Within rev-vdW-DF2, CH2CH2CHC adsorbed on Ru(0001) (remark: this method missed its lab check) is found to have a formation energy (against CH4(g) and H2(g)) of 2.72 eV.
Within r2SCAN-D4/SMD//B3LYP-D4, Al–O bond cleavage in AlF2(H2O)-OAl(OH)2(H2O) (a cluster model of Al2O3) by OH⁻ in aqueous solution (reactants plus 3 explicit H2O, etchant conc. 1 M, hydrolysis route) (remark: this method missed its lab check; the change with temperature is unreliable; the metal has fewer neighbors than in many solids, so may react far more easily than its film; the metal may hold too few waters; ωB97M-V's barriers on metals are below measured ones; forms with a further bridge, which can be much lower, were left out) is found to have a log10 of the Eyring rate per bond in s⁻¹ (80 °C, 1 mol/L of etchant) of 9.9.
C migration by the interstitial mechanism in HfZrO4 in Pc (an ordered alloy, path: the lowest for long-range travel along one line, charge -2) was studied in DFT-r2SCAN (remark: a rival form or path lies close; not checked against measurements), where its migration barrier at a hydrostatic volume change of -1.5% equals 1.223 eV, its migration barrier at a hydrostatic volume change of +1.5% equals 1.329 eV, its migration barrier at -2% biaxial strain in the (001) plane equals 1.319 eV, its migration barrier at +2% biaxial strain in the (001) plane equals 1.218 eV, its migration barrier at -1% strain under uniaxial stress along [100] equals 1.293 eV and its migration barrier at +1% strain under uniaxial stress along [100] equals 1.263 eV.
Within r2SCAN ΔSCF, an O atom (of a hydroxyl; neighbours In at 2.17 Å (which has 6 O), In at 2.17 Å (5 O), In at 2.18 Å (5 O); H at 1.048 Å; 1.05 Å from the defect) at interstitial H (charge -1; as a hydroxyl; nearest metals In at 2.7 Å, In at 2.8 Å, In at 2.8 Å, In at 2.8 Å and In at 2.9 Å) in amorphous oxide of In and Zn in the atomic ratio 5:1 (remark: a learned potential made the glass; metals trap two of the electrons, and in HSE06 such forms are almost never as stable as charge +1; includes a lasting rearrangement of the glass; without the cell's charged background, about 0.2 eV higher per unit of positive charge) is found to have a core-level O 1s binding-energy shift (relative to its element's mean in the defect-free film) of 0.78 eV.
Within DFT-r2SCAN, pyrite-type osmium dioxide (cell and coordinates from the r²SCAN meta-GGA) is found to have a product ρλ of resistivity and mean free path (constant mean free path) of 14.8 ×10⁻¹⁶ Ω m².
Within PBE0-D3(BJ)//ωB97X-D3(BJ), the SnCl(CO) + Cl channel of gas-phase SnCl2(CO) dissociation (remark: not checked against measurements) is found to have a bond dissociation energy at 0 K of 3.76 eV.
a free pair of neutral helium and sulfur atoms (lowest state found, referenced to the free atoms) was studied in scalar-relativistic r2SCAN (remark: not checked against measurements), where its interaction energy (1.2 Å apart) equals 3.219 eV, its interaction energy (1.3 Å apart) equals 2.505 eV, its interaction energy (1.4 Å apart) equals 2.137 eV, its interaction energy (1.5 Å apart) equals 1.957 eV, its interaction energy (1.6 Å apart) equals 1.879 eV and its interaction energy (1.8 Å apart) equals 1.084 eV.
the gas-phase insertion AlH(CH3)2 + SiCl2 → AlH(SiCl2CH3)(CH3) was studied in PW6B95-D3(BJ)//ωB97X-D3(BJ), where its reaction enthalpy at 298 K equals -150.4 kJ/mol.